DFT results

Compound  Space group  Case  Functional  Remark  Result
AuCu2Sn3  R-3c  neutral Sn vacancy, 24-atom cell  r2SCAN meta-GGA  -  density of states within about 0.4 eV of the Fermi energy 0.347 states/eV per atom
Ir4As4Te3Se  R3  -  vdW-DF-cx  doubtful: it includes the strain energy of another functional's geometry  IrAsTe–IrAsSe mixing energy (P213 endmembers as reference) 20.16 meV per atom
(0001)-oriented Al4Ir3 surface  R-3m  6.7 Å thin film  r2SCAN+rVV10+SOC  -  calculated bandgap energy 0.00 eV
(010)-oriented W2TaB4 surface  Immm  8.0 Å thin film  GGA-PBEsol  -  workfunction 4.95 eV
PtSnS2Te2  Pm  tellurium-site bromine (next to 1 Pt and 2 Sn), substituted fraction x = 1/8  r2SCAN+D3(BJ)  -  a-axis length 5.825 Å; lattice constant b 3.834 Å; lattice parameter c 6.561 Å; average distance from the impurity site to the 3 nearest atoms 2.876 Å; change in average atomic volume -0.445 %
(110)-oriented PdCoLaP2 surface  P4/nmm  8.2 Å thin film  TM  -  density of states within about 0.2 eV of the Fermi energy 0.644 states/eV per atom
HfSn2S2Se4  C2/m  sheet, 1 layer  HSE06+D3  -  calculated min. direct gap 1.648 eV
(110)-oriented AlNiMoTa surface  F-43m  6.5 Å thin film  DFT-LDA  -  density of states within about 0.2 eV of the Fermi energy 1.082 states/eV per atom
La2SeF2Cl2  R-3m  neutral La vacancy, 28-atom cell, from the pure elements  r2SCAN+D3(BJ)  doubtful: the cell, or its vacuum, may be too small for this result  formation enthalpy 10.53 eV
(010)-oriented AlCuNi surface  Cmcm  11.7 Å thin film  DFT-LDA  -  calculated bandgap energy 0.00 eV
CrWO4  Cmmm  tungsten-site molybdenum, substituted fraction x = 1/4  r2SCAN meta-GGA  not the ground state; doubtful: the cells may differ in a second way, such as a distortion that only some of them made, so their differences needn't come from the stated change  ΔE_sub 0.04 eV
RuRh4  R-3m  -  HSE06 hybrid DFT  -  calculated bandgap energy 0.00 eV
ScRuSi  P-62m  Ga substituting for Si (9-fold site), 1 in 9  GGA-PBEsol  -  ΔE_sub 0.71 eV
Sn3AgPd5  P6_3/mcm  -  HSE12s  -  density of states within about 0.4 eV of the Fermi energy 0.262 states/eV per atom
In2Si2O7  Fd-3m  -  HSE06 hybrid DFT  -  calculated largest energy gap near the Fermi level 3.698 eV; calculated ε(lowest unoccupied) − ε(highest occupied) 3.698 eV
In8Sr  I4/mmm  -  r2SCAN meta-GGA  -  density of states within about 0.4 eV of the Fermi energy 0.424 states/eV per atom